crystal & symmetry & system & theory & remark & result \\
\hline
Y2Sc3AlN6 & C2 & neutral missing Y atom (site 1 of 2), supercell of 48 atoms & LDA & - & largest atomic spin magnetic moment 0.332 μB \\
TiSi3O8 & P2/m & N incorporated on the O sublattice (site 4 of 4), x_N = 12.5% & r2SCAN & doubtful & largest atomic spin magnetic moment 0.601 μB \\
CaHCl2 & P-1 & Te incorporated on the Cl sublattice (site 1 of 2), 1 out of 20 & PBEsol & doubtful: two programs disagree under PBEsol & largest atomic spin magnetic moment 0.639 μB \\
rubidium nickel tribromide(11-20) slab & P63/mmc & 14.5 Å thin film & HSEsol & not the ground state & largest atomic spin magnetic moment 1.630 μB \\
AcScO3 & Imma & Zr substituting for Ac, 1 in 8 & r2SCAN+D3(BJ)-ATM & doubtful: differences from other cells or methods may come from unequal k-meshes, smearings or other settings & largest atomic spin magnetic moment 0.466 μB \\
tribarium silicate & I4/mcm & Bi incorporated on the Ba sublattice (10-fold site), 1 out of 12 & HSEsol & doubtful: differences from other cells or methods may come from unequal k-meshes, smearings or other settings & largest atomic spin magnetic moment 0.146 μB \\
Al6PAs5 & P-4m2 & neutral missing As atom (site 1 of 3), supercell of 48 atoms & PBEsol & - & largest atomic spin magnetic moment 0.080 μB \\
RbKNaCuF6 & F-43m & - & r2SCAN & - & largest atomic spin magnetic moment 1.159 μB; alloy formation enthalpy from the Fm-3m parent compounds K2NaCuF6 and Rb2NaCuF6 2.059 meV atom⁻¹ \\
α-technetium trichloride & - & Fe incorporated on the Tc sublattice, 1 out of 6 & r2SCAN+rVV10 & doubtful: the cells may be in different spin or electronic states, so their differences needn't come from the stated change & largest atomic spin magnetic moment 3.296 μB \\
orthorhombic Ba2SiO4 & Pnma & Nb substituting for Si, 1 in 4 & PBEsol & doubtful: two programs disagree under PBEsol & largest atomic spin magnetic moment 0.186 μB \\
Zr2VN3 & Immm & (010) surface, 8.9 Å film & PBEsol & doubtful & largest atomic spin magnetic moment 0.064 μB \\
Rh2O3(II)-type alumina & - & Mo incorporated on the Al sublattice, x_Mo = 6.25% & TM & doubtful: differences from other cells or methods may come from unequal k-meshes, smearings or other settings & largest atomic spin magnetic moment 0.829 μB \\
perovskite YTiO3 & Pnma & Mo incorporated on the Ti sublattice, 1 out of 8 & r2SCAN & doubtful: differences from other cells or methods may come from unequal k-meshes, smearings or other settings & largest atomic spin magnetic moment 1.807 μB \\
NbMnAs & P-62m & neutral Mn-on-As antisite defect (next to 3 Mn and 6 Nb), supercell of 27 atoms & HSE06 & not the ground state & largest atomic spin magnetic moment 3.939 μB \\
Ca5MnP4(010) slab & Cm & 6.1 Å thin film & PBEsol & not the ground state & largest atomic spin magnetic moment 3.517 μB \\
KSmF4 & Pnma & - & OFR2 & - & largest atomic spin magnetic moment 4.725 μB \\